DD-RSH-CAM run on Bi1 Sb1 Te3 (P2/m), oxygen at an interstitial site, chemically ordered alloy (remark: a lower state may be missing; a further charge may be stable; a charge may not be stable; this method missed its lab check) finished: maximum stable charge state = 0.00 e, lowest stable charge state = -2 e
HSE06 run on Al3 As4 In1 (P-43m), tin substitutional on aluminum, chemically ordered alloy (remark: a lower state may be missing; a further charge may be stable; this method missed its lab check) finished: maximum stable charge state = 1 e
HSE06 run on InAl3P4 (P-43m), Bi on P's site, an ordered alloy finished: maximum stable charge state = 1 e, lowest stable charge state = 0.00 e
r2SCAN with HSE06 band edges run on cubic lanthanum oxide, platinum substitutional on lanthanum, 24d Wyckoff site with 6 oxygen neighbors, average site–O distance 2.45 Å (remark: a charge may not be stable; the carriers may be the host's own) finished: maximum stable charge state = 4 e
DD-RSH-CAM run on Al1 Ga1 Sb2 (P-4m2), nitrogen at an interstitial site, chemically ordered alloy (remark: a lower state may be missing; a charge may not be stable; this method missed its lab check) finished: maximum stable charge state = 1 e
HSE06 run on gallium antimonide-I, lithium at an interstitial site (remark: a lower state may be missing; this method missed its lab check) finished: maximum stable charge state = 1 e, lowest stable charge state = 0.00 e
r2SCAN with HSE06 band edges run on cubic boron arsenide, bismuth substitutional on boron (remark: a further charge may be stable) finished: maximum stable charge state = 2 e, lowest stable charge state = 0.00 e
r2SCAN with HSE06 band edges run on zinc blende ZnS (F-43m), lithium at an interstitial site (remark: a lower state may be missing) finished: maximum stable charge state = 1 e, lowest stable charge state = 0.00 e
r2SCAN with HSE06 band edges run on cubic Sc2O3 (Ia-3), Li on Sc's site, on the 8a site with 6 O neighbours at a mean 2.12 Å (remark: a further charge may be stable) finished: maximum stable charge state = 2 e, lowest stable charge state = -2 e
HSE06 run on InAl7N8 (Cm), interstitial Pt, an ordered alloy (remark: a further charge may be stable; a lower state may be missing; this method missed its lab check) finished: maximum stable charge state = 4 e, lowest stable charge state = 0.00 e
DD-RSH-CAM run on polar orthorhombic hafnium oxide (Pca2_1), lithium substitutional on hafnium (remark: the carriers may be the host's own; a charge may not be stable) finished: maximum stable charge state = 3 e
r2SCAN with HSE06 band edges run on Ga7AlAs8 (F-43m), interstitial Ti, an ordered alloy (remark: a lower state may be missing; a further charge may be stable) finished: maximum stable charge state = 2 e, lowest stable charge state = 0.00 e
DD-RSH-CAM run on Ge4Se3S (P-1), Bi on Ge's site, an ordered alloy, on the 2i site with 1 S + 2 Se neighbours at a mean 2.53 Å (remark: this method missed its lab check) finished: maximum stable charge state = 1 e, lowest stable charge state = -1 e
r2SCAN with HSE06 band edges run on cubic strontium titanate (Pm-3m), lithium at an interstitial site (remark: a lower state may be missing) finished: maximum stable charge state = 1 e, lowest stable charge state = 0.00 e
r2SCAN+rVV10 with HSE06 band edges run on Al1 As4 In3 (P-43m), gold at an interstitial site, chemically ordered alloy (remark: a lower state may be missing) finished: maximum stable charge state = 1 e, lowest stable charge state = 0.00 e
HSE06 run on Bi3 Sb1 Te6 (R-3m), boron at an interstitial site, chemically ordered alloy (remark: a lower state may be missing; a further charge may be stable; this method missed its lab check) finished: maximum stable charge state = 3 e, lowest stable charge state = 0.00 e
HSE06 run on Mg1 Se8 Zn7 (F-43m), ruthenium substitutional on magnesium, chemically ordered alloy finished: maximum stable charge state = 2 e, lowest stable charge state = -1 e
DD-RSH-CAM run on normal spinel magnesium aluminate, selenium substitutional on oxygen (remark: a further charge may be stable) finished: maximum stable charge state = 4 e, lowest stable charge state = 0.00 e
HSE06 run on HZO (P2_1), iron at an interstitial site, chemically ordered alloy (remark: a lower state may be missing; a charge may not be stable; the carriers may be the host's own; this method missed its lab check) finished: maximum stable charge state = 5 e
DD-RSH-CAM run on cadmoselite (cadmium selenide), potassium substitutional on cadmium (remark: a lower state may be missing; a further charge may be stable; this method missed its lab check) finished: maximum stable charge state = 1 e, lowest stable charge state = -1 e
r2SCAN with HSE06 band edges run on rhombohedral BaTiO3 (R3m), N on O's site (remark: a further charge may be stable; this method missed its lab check) finished: maximum stable charge state = 5 e, lowest stable charge state = -1 e
HSE06 run on Cd1 Mg3 Te4 (P-43m), platinum substitutional on cadmium, chemically ordered alloy finished: maximum stable charge state = 1 e, lowest stable charge state = -2 e
HSE06 run on Al1 Ga3 P4 (P-43m), tellurium substitutional on phosphorus, chemically ordered alloy (remark: this method missed its lab check) finished: maximum stable charge state = 1 e, lowest stable charge state = 0.00 e
HSE06 run on AlSb (F-43m), Cd on Al's site (remark: a further charge may be stable; not checked against measurements) finished: maximum stable charge state = 0.00 e, lowest stable charge state = -1 e